| Crystal | Space group | Theory | Seebeck coefficient Sa of the undoped material at 300 K [μV/K] | Seebeck coefficient Sa of the undoped material at 600 K [μV/K] | Seebeck coefficient Sa of the undoped material at 900 K [μV/K] | Seebeck coefficient Sc of the undoped material at 300 K [μV/K] | Seebeck coefficient Sc of the undoped material at 600 K [μV/K] | Seebeck coefficient Sc of the undoped material at 900 K [μV/K] |
|---|---|---|---|---|---|---|---|---|
| In4CdAs4S | R3m, no. 160 | HSE06+SOC | -371 | -235 | -175 | -706 | -392 | -291 |